Q: What does HSE06 give for a neutral In vacancy defect (site 4 of 4) in In₉Mg₂Sn (P4/mmm, #123) (24-atom supercell)?
A: The near-Fermi-level density of states (DOS, window half-width ≈ 0.4 eV) is 0.400 states/eV per atom.

Q: What does HSE06 give for Zn substituting for Ag in PtAg3 (Pm-3m) (1 in 24)?
A: The near-Fermi-level density of states (DOS, window half-width ≈ 0.4 eV) is 0.206 states/eV per atom.

Task: estimate the r2SCAN+rVV10 result for Hf6NiPd5Ga6 (P-6) (middle pair).
Answer: near-Fermi-level density of states (DOS, window half-width ≈ 0.4 eV) 0.366 states/eV per atom and defect–defect interaction energy (negative if attractive) -0.019 eV

Q: What does rVV10 give for a neutral Se vacancy (site 2 of 5) in Hf4TaSe10 (P-3m1) (45-atom cell)?
A: The near-Fermi-level density of states (DOS, window half-width ≈ 0.4 eV) is 0.360 states/eV per atom.